rearranged clean β-Si₃N₄(0001) following N → 3 Br substitution at 1.3 sites/nm², surface unit cell of 1.50 nm²
functional: r²SCAN+rVV10
remark: a rebuilt layer, which a real surface needn't reach; from a provisional projection
Br-Si ICOHP (avg.), added Br attached to 1 Si: -7.16 eV
average covalent bond order ICOBI between Br and Si for newly added Br bonded to 1 Si: 0.93